DFT results

1. ordered In₀.₂₅Ga₀.₇₅P₀.₇₅As₀.₂₅ (R3m), (0001) in-plane biaxial strain of -1.5%: GGA-PBEsol strain-induced change in total energy 5.162 meV per atom, mean in-plane stress σ_∥ (positive = tensile) -2.567 GPa
2. calcium dibromide (Fm3̄m): GGA-PBEsol G_VRH 10.65 GPa, polycrystalline Young's modulus (Hill) 29.07 GPa, single-crystal elastic constant C11 81.90 GPa, single-crystal elastic constant C12 12.98 GPa, single-crystal elastic constant C44 3.47 GPa